formula & space group & case & theory & remark & result & experiment \\
\hline
Hg6SSe2Te3 & P3m1 & neutral Hg-on-Se antisite (site 2 of 2), 36-atom cell, from the pure elements & WC & doubtful: it includes the strain energy of another functional's geometry & defect formation energy 2.78 eV & - \\
boron subarsenide (B$_{6}$As) & - & $\mathrm{Se_{As}}$ center, 1 in 4 & r2SCAN & - & theoretical widest gap near the Fermi level 1.729 eV; theoretical gap between filled and empty levels 0.019 eV & undoped B6As (R-3m): band gap = 3.47 eV \\
L12 PdFe$_{3}$ & - & (111) facet, 4.3 Å film & PBEsol & doubtful: it includes the strain energy of another functional's geometry & surface energy 2.16 J/m² & - \\
MgHgSe2 & P3m1 & - & HSE06@PBE & - & theoretical band gap 1.18 eV & - \\
rhombohedral ZnMnTe$_{2}$ & R3m, No. 160 & - & HSEsol & not the ground state & largest spin moment on one atom 4.468 μB & - \\
calcite-type MgCO$_{3}$ & - & $\mathrm{Li_{i}}^{×}$ center, 40-atom cell, from the pure elements & TPSS & doubtful: it includes the strain energy of another functional's geometry & defect formation energy 1.20 eV & - \\
hexagonal ordered Ti$_{2}$Ga$_{0.5}$Al$_{0.5}$C & P$\bar{6}$m2, No. 187 & $\mathrm{Si_{C}}$ center, 1 in 8 & PBEsol & - & lattice constant a 3.089 Å; lattice constant c 13.50 Å; mean distance from the doped site to its 6 nearest neighbours 2.304 Å; change in volume per atom 3.363 % & - \\
Ga$_{2}$In$_{4}$Se$_{5}$S & - & $\mathrm{V_{Se}}^{×}$ center (site 4 of 5) in a sheet, 36-atom cell & HSE06@PBE & - & theoretical widest gap near the Fermi level 1.351 eV; theoretical gap between filled and empty levels 1.351 eV & - \\
monoclinic NiPt$_{3}$Co$_{2}$ & C2/m, No. 12 & - & SevenNet-0 (machine-learned potential) & - & shear modulus (Hill average) 71.00 GPa; Young's modulus (Hill average) 193.0 GPa; Poisson's ratio (Hill average) 0.359; longitudinal speed of sound in a polycrystal 4.568 km/s; transverse speed of sound in a polycrystal 2.141 km/s; elastic Debye temperature 300.6 K & - \\
trigonal AlYScN$_{3}$ & P3m1, No. 156 & (11$\bar{2}$0) facet, 7.9 Å film & PBEsol & - & theoretical smallest direct gap 0.915 eV & - \\
WMoS4 & Cm & - & optB88-vdW & doubtful: it includes the strain energy of another functional's geometry & energy of formation -1.06 eV per atom & - \\
monoclinic ordered NiGe$_{0.5}$Si$_{0.5}$ & P2$_{1}$, No. 4 & (100) facet, 13.6 Å film & RPBE & doubtful: it includes the strain energy of another functional's geometry & surface energy 0.25 J/m² & - \\
cubic Ti$_{3}$ScN$_{4}$ & Pm$\bar{3}$m, No. 221 & - & PBE & - & volume 10.0 Å³ per atom & - \\
tetragonal LiZrSiAs & P4/nmm, No. 129 & (100) facet, 5.4 Å film & PBEsol & - & density of states within about 0.2 eV of the Fermi level 0.543 states/eV per atom & - \\
orthorhombic Nb$_{2}$Hf$_{4}$TiTaSi$_{8}$ & Cmmm, No. 65 & - & r2SCAN & - & density 8.594 g/cm³; mean distance to the nearest neighbour 2.625 Å; lattice constant a 7.428 Å; lattice constant b 9.318 Å; lattice constant c 7.556 Å; mean distance from Ti to its 4 nearest neighbours 2.587 Å & - \\
La4CuPtO8 & Cmmm & - & PBEsol & - & volume 14.3 Å³ per atom & - \\